DFT results

Zr4GaC2P in P-6m2, hexagonal was studied in HSE06 hybrid DFT, where its volume equals 16.3 Å^3/atom. AgAl5 in P1 (on the lattice of MgAl5) was studied in DFT-LDA (remark: doubtful), where its density of states within about 0.2 eV of the Fermi energy equals 0.413 states/eV per atom. TaPt2Cu in I4/mmm, tetragonal was studied in r2SCAN meta-GGA, where its density of states within about 0.2 eV of the Fermi energy equals 0.342 states/eV per atom, its average band velocity magnitude at EF equals 3.240 10⁵ m/s, its intraband plasma frequency ωp (isotropic average) equals 2.735 eV, its in-plane Drude plasma frequency equals 2.577 eV, its ωp ∥ c equals 3.026 eV and its direction-averaged ρλ equals 28.71 10⁻¹⁶ Ω m². ZrGaTl2 in I4/mmm was studied in PET-OMAD-S (machine-learned potential), where its lowest optical-branch frequency at the BZ center (negative for an imaginary mode) equals 44.79 cm⁻¹.